Simulation summary

DFT (PBEsol) run on double perovskite La2CrFeO6 (R-3), neutral O vacancy, 30-atom cell finished: net spin magnetisation per cell = 4 μ_B, max. atomic spin moment ms = 3.467 μ_B
DFT (LDA) run on AsBrZn2, S_As in a sheet, 1 out of 9 (remark: doubtful) finished: net spin magnetisation per cell = 0.499 μ_B, max. atomic spin moment ms = 0.108 μ_B
DFT (LDA) run on PtS2Se2Sn (P3m1), Bi_Pt (site 2 of 2), x_Bi = 16.7% (remark: doubtful) finished: net spin magnetisation per cell = 0.034 μ_B, max. atomic spin moment ms = 0.005 μ_B
TPSS run on La3O6Sc (Amm2), F_O (next to 5 La, 2 O and 1 Sc), x_F = 16.7% finished: net spin magnetisation per cell = 1 μ_B, max. atomic spin moment ms = 0.099 μ_B